Simulation summary

When the (001) surface of RbSbO2 (C2/c) (7.0 Å film) is calculated with HSE12s+SOC, the EA is 1.6 eV. We ran HSE03 on the (100) surface of Ga2Al3P5 (C2) (8.6 Å film) and found that its EA is 4.5 eV. We ran r2SCAN meta-GGA on the (001) face of CaMnF$_6$ (Fm$\bar{3}$m, cubic) (d$_{slab}$ = 8.1 Å) and found that its EA is 6.1 eV. We ran r2SCAN meta-GGA on the (100) surface of RbLiCl2 (Cmcm) (4.1 Å film) and found that its EA is 1.4 eV. We ran mBEEF on the (010) face of Ba$_2$HgO$_2$Br$_2$ (C2/m, monoclinic) (d$_{slab}$ = 10.6 Å) and found that its EA is 1.9 eV. We ran r2SCAN meta-GGA on the (001) face of Lu$_2$TiO$_5$ (Cmcm, orthorhombic) (d$_{slab}$ = 5.1 Å) and found that its EA is 1.4 eV. When the (010) face of Sc$_2$Zr$_2$O$_7$ (C2/m, monoclinic) (d$_{slab}$ = 8.9 Å) is calculated with optB88-vdW, the EA is 3.1 eV. We ran r2SCAN meta-GGA on the (100) surface of GdTe2 (P4/nmm) (8.8 Å film) and found that its EA is 4.5 eV.